First-principles data

r2SCAN gives In5PAs4 (space group R3m, #160) (remark: doubtful: it includes the strain energy of another functional's geometry) a formation energy per atom of -0.38 eV per atom.

revPBE+D3(BJ) predicts that Ge2SiC (space group P-4m2, #115) ((001)-plane biaxial strain: +2%) has a density of states within about 0.2 eV of the Fermi energy of 0.041 states/eV per atom, a strain energy per atom of 7.851 meV per atom and a direction-averaged in-plane stress σ_ip (positive for tension) of 3.758 GPa.

HSE06+D3(BJ)-ATM predicts that Zr3TiS8 (zirconium titanium sulfide) (space group Amm2, #38) has a calculated smallest direct gap of 1.329 eV.

GW (G0W0@PBE) gives Cs2BrI (space group P4/mmm, #123) a calculated E_gap of 5.76 eV.